Simulation summary

compound; symmetry; case; functional; remark; result
amorphous InGaZnO_x (In/Ga/Zn molar ratio 1/1/4); -; "In atom (with a share of the trapped electrons; neighbours O at 2.10, 2.17, 2.25 and 2.38 Å; nearest metal In at 2.81 Å; 2.42 Å from the defect) at an O vacancy holding one H (charge -1; as H on metal; the missing O was bonded to 1 In, 1 Ga and 2 Zn; nearest metals Ga at 1.9 Å, Zn at 2.1 Å, In at 2.4 Å, Zn at 2.6 Å and In at 3.3 Å)"; LAK ΔSCF on r2SCAN geometries; "not checked against measurements; a learned potential made the glass; it may ionize in a larger cell; metals trap two of the electrons, and in HSE06 such forms are almost never as stable as charge +1; without the cell's charged background, about 0.2 eV higher per unit of positive charge"; core-level In 3d binding-energy shift (relative to its element's mean in the defect-free film) -0.83 eV
amorphous InGaZnO_x (In/Ga/Zn molar ratio 2/1/2); -; "In atom (with a share of the trapped electrons; neighbours O at 2.07, 2.22, 2.27 and 2.46 Å; nearest metal In at 2.87 Å; 2.97 Å from the defect) at interstitial H (charge -1; as a hydroxyl; nearest metals Zn at 2.5 Å, In at 2.8 Å, In at 3.0 Å, In at 3.1 Å and Zn at 3.2 Å)"; LAK ΔSCF on r2SCAN geometries; "not checked against measurements; a learned potential made the glass; metals trap two of the electrons, and in HSE06 such forms are almost never as stable as charge +1; without the cell's charged background, about 0.2 eV higher per unit of positive charge"; core-level In 3d binding-energy shift (relative to its element's mean in the defect-free film) -0.40 eV
amorphous indium zinc oxide with an atomic In:Zn ratio of 2:1; -; "In atom (with a share of the trapped electrons; neighbours O at 2.12, 2.13, 2.22 and 2.25 Å; nearest metal In at 2.85 Å; 1.96 Å from the defect) at an O vacancy (charge 0; the missing O was bonded to 3 In and 1 Zn; nearest metals In at 2.0 Å, In at 2.1 Å, In at 2.5 Å, Zn at 2.8 Å and In at 3.0 Å)"; r2SCAN ΔSCF; "not checked against measurements; a learned potential made the glass; it may ionize in a larger cell"; core-level In 3d binding-energy shift (relative to its element's mean in the defect-free film) -0.20 eV
amorphous In-Ga-Zn oxide (In:Ga:Zn = 1:1:2); -; "In atom (with a share of the trapped electrons; neighbours O at 2.16, 2.18, 2.19 and 2.38 Å; nearest metal In at 2.86 Å; 2.07 Å from the defect) at an O vacancy with one H 3.1 Å away (charge -1; as H on metal; the missing O was bonded to 1 In, 1 Ga and 2 Zn; the metals nearest to the vacant site are In at 1.7 Å, In at 2.1 Å, Zn at 2.2 Å, Ga at 2.7 Å and Zn at 3.2 Å)"; HSE06 ΔSCF on r2SCAN geometries; "not checked against measurements; a learned potential made the glass; metals trap two of the electrons, and in HSE06 such forms are almost never as stable as charge +1; includes a lasting rearrangement of the glass; without the cell's charged background, about 0.2 eV higher per unit of positive charge"; core-level In 3d binding-energy shift (relative to its element's mean in the defect-free film) -0.40 eV
amorphous InGaZnO_x (In/Ga/Zn molar ratio 5/1/6); -; "In atom (with a share of the trapped electrons; neighbours O at 2.05, 2.18 and 2.21 Å; nearest metal In at 2.90 Å; 2.69 Å from the defect) at an O vacancy holding one H (charge -1; as H on metal; the missing O was bonded to 1 In and 2 Zn; nearest metals Zn at 1.9 Å, Zn at 2.0 Å, In at 2.4 Å, In at 2.7 Å and Zn at 2.8 Å)"; HSE06 ΔSCF on r2SCAN geometries; "not checked against measurements; a learned potential made the glass; metals trap two of the electrons, and in HSE06 such forms are almost never as stable as charge +1; without the cell's charged background, about 0.2 eV higher per unit of positive charge"; core-level In 3d binding-energy shift (relative to its element's mean in the defect-free film) 0.23 eV
amorphous indium gallium oxide with an atomic In:Ga ratio of 1:2; -; "In atom (neighbours O at 2.04, 2.15, 2.17, 2.31 and 2.34 Å; nearest metal Ga at 3.39 Å; 1.57 Å from the defect) at an O vacancy (charge +2; the missing O was bonded to 2 In and 1 Ga; nearest metals In at 1.6 Å, Ga at 2.6 Å, In at 2.6 Å, Ga at 3.1 Å and Ga at 3.6 Å)"; r2SCAN ΔSCF; "not checked against measurements; a learned potential made the glass; includes a lasting rearrangement of the glass; without the cell's charged background, about 0.2 eV higher per unit of positive charge"; core-level In 3d binding-energy shift (relative to its element's mean in the defect-free film) 0.58 eV
zinc-blende InP; F-43m; Cu on In's site, charge -2, atom: In with 4 P at 2.53 to 2.59 Å, 4.1 Å from the defect; PBEsol ΔSCF on r2SCAN geometries; "such values missed their lab check, which had only other elements; one k-point can split like atoms by about 0.3 eV"; core-level In 3d binding-energy shift (relative to the perfect crystal) -0.55 eV
amorphous indium zinc oxide with an atomic In:Zn ratio of 1:2; -; "In atom (with a share of the trapped electrons; neighbours O at 2.13, 2.15, 2.31 and 2.49 Å; nearest metal Zn at 2.71 Å; 1.71 Å from the defect) at an O vacancy with one H 3.9 Å away (charge -1; as H on metal; the missing O was bonded to 1 In and 3 Zn; the metals nearest to the vacant site are In at 1.7 Å, Zn at 1.8 Å, In at 2.4 Å, In at 2.5 Å and Zn at 3.2 Å)"; LAK ΔSCF on r2SCAN geometries; "not checked against measurements; a learned potential made the glass; it may ionize in a larger cell; metals trap two of the electrons, and in HSE06 such forms are almost never as stable as charge +1; includes a lasting rearrangement of the glass; without the cell's charged background, about 0.2 eV higher per unit of positive charge"; core-level In 3d binding-energy shift (relative to its element's mean in the defect-free film) -0.13 eV
amorphous InGaZnO_x (In/Ga/Zn molar ratio 2/1/1); -; "In atom (with a share of the trapped electrons; neighbours O at 2.19, 2.22, 2.23 and 2.27 Å; H at 2.06 Å; nearest metal In at 2.79 Å; 1.83 Å from the defect) at an O vacancy holding one H (charge -1; as H on metal; the missing O was bonded to 3 In and 1 Zn; nearest metals In at 1.8 Å, In at 2.1 Å, Zn at 2.2 Å, In at 2.3 Å and Ga at 3.2 Å)"; LAK ΔSCF on r2SCAN geometries; "not checked against measurements; a learned potential made the glass; it may ionize in a larger cell; metals trap two of the electrons, and in HSE06 such forms are almost never as stable as charge +1; without the cell's charged background, about 0.2 eV higher per unit of positive charge"; core-level In 3d binding-energy shift (relative to its element's mean in the defect-free film) -0.70 eV
amorphous InGaZnO_x (In/Ga/Zn molar ratio 2/3/1); -; "In atom (with a share of the trapped electrons; neighbours O at 2.11, 2.14, 2.16 and 2.24 Å; nearest metal In at 2.75 Å; 4.32 Å from the defect) at interstitial H (charge -1; as a hydroxyl; nearest metals Ga at 2.5 Å, In at 2.7 Å, Ga at 2.9 Å, In at 2.9 Å and Ga at 3.1 Å)"; r2SCAN ΔSCF; "not checked against measurements; a learned potential made the glass; metals trap two of the electrons, and in HSE06 such forms are almost never as stable as charge +1; without the cell's charged background, about 0.2 eV higher per unit of positive charge"; core-level In 3d binding-energy shift (relative to its element's mean in the defect-free film) -0.32 eV
amorphous indium zinc oxide with an atomic In:Zn ratio of 1:1; -; "In atom (neighbours O at 2.09, 2.13, 2.13, 2.17 and 2.24 Å; nearest metal Zn at 2.89 Å), pristine structure from quench run 7"; HSE06 ΔSCF on r2SCAN geometries; "not checked against measurements; a learned potential made the glass"; core-level In 3d binding-energy shift (relative to its element's mean in the defect-free film) -0.27 eV
amorphous InGaZnO_x (In/Ga/Zn molar ratio 1/2/1); -; "In atom (neighbours O at 2.08, 2.15, 2.19, 2.42 and 2.61 Å; H at 1.75 Å; nearest metal Ga at 2.99 Å; 1.75 Å from the defect) at interstitial H (charge -1; as H on metal; nearest metals In at 1.7 Å, Ga at 1.8 Å, Ga at 2.5 Å, Zn at 3.1 Å and Ga at 3.4 Å)"; LAK ΔSCF on r2SCAN geometries; "not checked against measurements; a learned potential made the glass; usually not the lowest form at this charge; includes a lasting rearrangement of the glass; without the cell's charged background, about 0.2 eV higher per unit of positive charge"; core-level In 3d binding-energy shift (relative to its element's mean in the defect-free film) 0.40 eV
a-HfO2/a-In2O3 stack; -; "In atom (bonded to 4 O at 2.04 to 2.12 Å and 1 F at 2.21 Å; bonded to the added F; 0.7 Å into the amorphous HfO2 from the interface) at an O vacancy with added F (charge +1; 2.3 Å into the amorphous HfO2 from the interface) in a stack"; HSE06 ΔSCF; "atoms' shifts narrowly missed their lab check; one small model of the interface; includes this model's interface dipole"; core-level In 3d binding-energy shift (relative to the mean line inside the amorphous In2O3 without the defect) 0.39 eV
amorphous InGaZnO_x (In/Ga/Zn molar ratio 1/3/6); -; "In atom (neighbours O at 2.06, 2.07, 2.15, 2.17 and 2.62 Å; nearest metal Ga at 2.93 Å; 2.51 Å from the defect) at an O vacancy (charge +2; the missing O was bonded to 1 In, 1 Ga and 2 Zn; nearest metals Ga at 2.2 Å, Zn at 2.2 Å, Zn at 2.3 Å, In at 2.5 Å and Zn at 2.9 Å)"; r2SCAN ΔSCF; "not checked against measurements; a learned potential made the glass; without the cell's charged background, about 0.2 eV higher per unit of positive charge"; core-level In 3d binding-energy shift (relative to its element's mean in the defect-free film) 0.66 eV
amorphous indium gallium oxide with an atomic In:Ga ratio of 1:5; -; "In atom (with a share of the trapped electrons; neighbours O at 2.11, 2.12 and 2.13 Å; nearest metal Ga at 2.62 Å; 5.15 Å from the defect) at an O vacancy holding one H (charge -1; as H on metal; the missing O was bonded to 3 Ga; nearest metals Ga at 1.8 Å, Ga at 1.8 Å, Ga at 2.6 Å, Ga at 3.4 Å and Ga at 3.5 Å)"; LAK ΔSCF on r2SCAN geometries; "not checked against measurements; a learned potential made the glass; metals trap two of the electrons, and in HSE06 such forms are almost never as stable as charge +1; includes a lasting rearrangement of the glass; without the cell's charged background, about 0.2 eV higher per unit of positive charge"; core-level In 3d binding-energy shift (relative to its element's mean in the defect-free film) -0.14 eV
amorphous InGaZnO_x (In/Ga/Zn molar ratio 1/4/1); -; "In atom (neighbours O at 2.02, 2.06, 2.07 and 2.08 Å; nearest metal Ga at 3.32 Å), pristine structure from quench run 6"; r2SCAN ΔSCF; "not checked against measurements; a learned potential made the glass"; core-level In 3d binding-energy shift (relative to its element's mean in the defect-free film) 0.23 eV